Calculated properties

With PBEsol, we obtain for Zn substituting for Pt in orthorhombic PtSi (Pnma) (12.5% Zn) a mean density of states in a window of roughly ±0.4 eV centred on E$_{F}$ of 0.284 states/eV per atom. Calculations on hexagonal MoTiTe$_{4}$ (P$\bar{6}$m2) with optB88-vdW yield a mean density of states in a window of roughly ±0.4 eV centred on E$_{F}$ of 0.400 states/eV per atom. With PBEsol, we obtain for an orthorhombic PtIrGe$_{2}$(100) slab (Pmn2$_{1}$) (7.4 Å thick layer) a mean density of states in a window of roughly ±0.4 eV centred on E$_{F}$ of 0.521 states/eV per atom. With PBEsol, we obtain for Si substituting for Al (site 2 of 4) in Ag2CuAl9 (P4/mmm) (1 in 36) a mean density of states in a window of roughly ±0.4 eV centred on E$_{F}$ of 0.364 states/eV per atom. With PBE, we obtain for a N dopant on an O site (NO) (next to 2 W) in orthorhombic WRuO$_{5}$ (Amm2) (+0.75% biaxial strain in the (100) plane (indexed on the ordered cell), 20% N doping) a mean density of states in a window of roughly ±0.4 eV centred on E$_{F}$ of 0.415 states/eV per atom. With PBEsol, we obtain for cubic Ga$_{4}$Sb$_{3}$P (P$\bar{4}$3m) a mean density of states in a window of roughly ±0.4 eV centred on E$_{F}$ of 0.040 states/eV per atom, a highest zone-center phonon frequency of the computed cell of 306.6 cm⁻¹ and an E$_{mix}$ (ref. GaSb and GaP, both F$\bar{4}$3m) of 48.41 meV atom⁻¹. With PW91, we obtain for Ga substituting for Sn (site 3 of 5) in CuSn5O6 (P4mm) (20% Ga) a mean density of states in a window of roughly ±0.4 eV centred on E$_{F}$ of 0.128 states/eV per atom. Calculations on tetragonal Sc$_{2}$CN (P4/mmm) with r2SCAN yield a mean density of states in a window of roughly ±0.4 eV centred on E$_{F}$ of 0.410 states/eV per atom. With AM05, we obtain for cubic Pb$_{3}$HgNa$_{4}$Li$_{8}$ (Pm$\bar{3}$m) a mean density of states in a window of roughly ±0.4 eV centred on E$_{F}$ of 0.355 states/eV per atom. Calculations on a neutral S vacancy (site 2 of 4) in AgCu3As4S4 (Pm) (24-atom cell) with PBEsol yield a mean density of states in a window of roughly ±0.4 eV centred on E$_{F}$ of 0.093 states/eV per atom. With rev-vdW-DF2, we obtain for a neutral missing Te atom (VTe) in trigonal CrSeTe (P3m1) (simulation box of 27 atoms) a mean density of states in a window of roughly ±0.4 eV centred on E$_{F}$ of 0.521 states/eV per atom, a spin polarization near E$_{F}$ of 59.16 %, a total spin magnetic moment of the cell of 21.45 μ_B and a highest spin magnetic moment among all atomic sites of 2.629 μ_B. With PBEsol, we obtain for tetragonal ZrHfN$_{2}$ (P4/nmm) a mean density of states in a window of roughly ±0.4 eV centred on E$_{F}$ of 0.303 states/eV per atom. With r2SCAN, we obtain for Ti2WVO8 (Cm) a mean density of states in a window of roughly ±0.4 eV centred on E$_{F}$ of 0.282 states/eV per atom, a spin polarization near E$_{F}$ of 50.35 % and a highest spin magnetic moment among all atomic sites of 1.449 μ_B. With LDA, we obtain for a neutral Cu-on-W antisite in WCu (P4/mmm) (under -3% of biaxial strain in the (001) plane, 32-atom cell) a mean density of states in a window of roughly ±0.4 eV centred on E$_{F}$ of 0.602 states/eV per atom. With PW91, we obtain for cubic Li$_{12}$Hg$_{3}$Ag (Pm$\bar{3}$m) a mean density of states in a window of roughly ±0.4 eV centred on E$_{F}$ of 0.413 states/eV per atom. Calculations on a neutral missing Al atom (VAl) (next to 2 Ag and 4 Al) in monoclinic Al$_{6}$AgAuHf$_{4}$ (C2/m) (simulation box of 36 atoms) with PBE yield a mean density of states in a window of roughly ±0.4 eV centred on E$_{F}$ of 0.724 states/eV per atom.